Simulation summary

| Crystal | System | Theory | Remark | Energy of segregation from the most favorable bulk Ru site (negative for exothermic segregation) [eV] |
|---|---|---|---|---|
| O atom in an interstitial site of the asymmetric 86° (8 -9 1 5)/(4 -3 -1 -15) GB in hcp Ru | ML-potential energy ranking 42 of 143 (1 = lowest energy), solute loading 0.97 atoms per nm² | DFT-r2SCAN | not checked against measurements | -1.70 |